First-principles data

optB88-vdW//rev-vdW-DF2 predicts that HfCpCl adsorbed on Hf/N-terminated HfN(100) (remark: the same calculation in rev-vdW-DF2 missed its lab check) has a reaction energy to form it from solid hafnium and gaseous CH4, HCl and H2 of 1.71 eV.
r²SCAN+rVV10//rev-vdW-DF2 predicts that CH2 on the methylcyclopentadienyl-modified Ir(111) slab (initial MeCp surface density 1.9 per nm²) (supercell area of 1.61 nm²) (remark: the same calculation in rev-vdW-DF2 missed its lab check on clean surfaces; an adsorbed state may be short-lived) has a formation energy relative to CH4(g) and H2(g) of 0.76 eV.
HSE06 predicts that an Al vacancy close to the SiO2/Al0.25Ga0.75N interface for the two polar orientations of Al0.25Ga0.75N (3.1 Å into the Al0.25Ga0.75N from interface 1, the metal face, (0001), of Al0.25Ga0.75N against SiO2, at a site bonded to 4 N, Fermi level at the VBM of Al0.25Ga0.75N, against fcc Al) (remark: one site in one model; not converged with the cell's size; a hybrid's energy for a metal is a doubtful reference; not checked against measurements) has a formation energy, charge state -2 of 12.19 eV.
HSE06 predicts that V_O near the Al2O3/InAs(001) interface (In-terminated InAs) (4.5 Å into the amorphous Al2O3 from interface 2, the lower cation-terminated (001) face of InAs against Al2O3, at a site bonded to 3 Al, Fermi level at the VBM of InAs, against O2 molecules) (remark: one site in one model; not checked against measurements) has a formation energy, charge state +1 of 5.52 eV and a formation energy, charge state 0 of 5.88 eV.
r²SCAN+rVV10//rev-vdW-DF2 gives CH2 adsorbed on a PtSi(011) slab (axes b < a < c), Si-terminated and precovered with 15.8 Si per nm² (supercell area of 1.58 nm²) (remark: the same calculation in rev-vdW-DF2 missed its lab check on clean surfaces; the search may have missed a lower arrangement of the layer) a formation energy relative to CH4(g) and H2(g) of 0.28 eV.
HSE06 predicts that interstitial C near the interface of nitrided SiO2 on the polar faces of 4H-SiC (5.5 Å into the amorphous SiO2 from interface 1, the Si face, (0001), of 4H-SiC against nitrided SiO2, bonded to 1 O + 1 Si at charge +2, bonded to 1 O + 2 Si at charge -1, Fermi level at the VBM of 4H-SiC, against graphite) (remark: one site in one model; includes a wider rearrangement of the stack; not checked against measurements) has a formation energy, charge state +2 of 2.94 eV and a formation energy, charge state 0 of 3.94 eV.
rev-vdW-DF2 gives SiH3SiH2SiH2 adsorbed on Si-terminated TaSi2(10-12) precovered with 9.2 Cl per nm² (1.53 nm² cell) (remark: this method missed its lab check on clean surfaces; the surface itself rearranges; the layer rearranges into a higher form than its reference, and a lower one may exist; the layer has a lower arrangement that the search missed; may include a further rebuilding of the surface; the layer is metastable) a formation energy relative to SiH4(g) and H2(g) of 0.58 eV.
optB88-vdW//rev-vdW-DF2 gives CH3CH2C* on Si/Ti-terminated Ti5Si3(0001) (remark: the same calculation in rev-vdW-DF2 missed its lab check; the program warned about an electronic state) a formation energy relative to CH4(g) and H2(g) of 1.19 eV.
RPBE//rev-vdW-DF2 predicts that Co(CH3CH(CH2)NC(CH3)NCH(CH3)CH3) adsorbed on Co/Si-terminated CoSi(100) precovered with 15.4 Si per nm² (1.56 nm² cell) (remark: the same calculation in rev-vdW-DF2 missed its lab check on clean surfaces; the surface itself rearranges; the layer rearranges into a higher form than its reference, and a lower one may exist; the layer is metastable) has a reaction energy to form it from solid cobalt and gaseous CH4, NH3 and H2 of 7.68 eV.
r2SCAN gives substitutional Cl on the O site in amorphous In-Ga-O (In:Ga = 2:1) (in place of an O atom that was bonded to Ga at 1.87 and 1.89 Å and In at 2.41 and 2.47 Å, Fermi level at the bottom of the conduction band, with 1/2 Cl2 and 1/2 O2 as references) (remark: a learned potential made the glass; not checked against measurements; one site in one model; includes a lasting rearrangement of the glass) a formation energy of the defect in the +1 charge state of 1.79 eV.
optB88-vdW//rev-vdW-DF2 predicts that H* on Cl-precovered, Si-terminated tetragonal WSi2(112) (9.6 Cl/nm²) (supercell area of 1.24 nm²) (remark: the same calculation in rev-vdW-DF2 missed its lab check on clean surfaces; the surface itself rearranges; the layer rearranges into a lower form than its reference; the search may have missed a lower arrangement of the layer; may include a further rebuilding of the surface) has a formation energy with H2(g) as the reference state of -0.08 eV and a ΔΔE_ads vs. clean surface (positive = weaker binding) of 0.50 eV.
HISS predicts that interstitial O near the interface of orthorhombic Hf0.5Zr0.5O2(100) on amorphous Al2O3 (4.4 Å into the amorphous Al2O3 from interface 1, bonded to 3 Al at charge 0, bonded to 3 Al at charge -2, Fermi level at the VBM of orthorhombic Hf0.5Zr0.5O2, against O2 molecules) (remark: one site in one model; the defect moves or rebonds away from this site; not checked against measurements) has a formation energy, charge state 0 of 0.57 eV.
rev-vdW-DF2 gives c-CH(O)CHCHCHCHCH/Rh(100) (remark: this method missed its lab check) a formation energy (gas-phase references: H2O, CH4, H2) of 4.86 eV.
r²SCAN+rVV10//rev-vdW-DF2 gives SiH2I adsorbed on a silicon-terminated CoSi2(111) slab precovered with 5.4 cobalt atoms per nm² (supercell area of 1.12 nm²) (remark: the same calculation in rev-vdW-DF2 missed its lab check on clean surfaces; may include the slab's own magnetism) a formation energy (gas-phase references: SiH4, HI, H2) of -3.71 eV and a ΔΔE_ads vs. clean surface (positive = weaker binding) of -1.76 eV.
r2SCAN gives P on In's site near the interface of Al2O3 on In-terminated InP(001) (0.9 Å into the InP from interface 1, the upper cation-terminated (001) face of InP against Al2O3, at a site bonded to 2 O + 2 P, Fermi level at the VBM of InP, against black P and tetragonal In) (remark: one site in one model; includes a wider rearrangement of the stack; not checked against measurements) a formation energy, charge state 0 of 0.82 eV and a formation energy, charge state -2 of 3.85 eV.
optB88-vdW//rev-vdW-DF2 gives CCO(ads) on O-precovered Mo(321) with an O areal density of 18.9 × 10^14 cm⁻² (supercell area of 1.11 nm²) (remark: the same calculation in rev-vdW-DF2 missed its lab check on clean surfaces; the surface itself rearranges; the layer rearranges into a lower form than its reference; an adsorbed state may be short-lived; may include a further rebuilding of the surface) a formation energy (gas-phase references: CH4, H2O, H2) of 4.74 eV and a ΔΔE_ads vs. clean surface (positive = weaker binding) of 3.24 eV.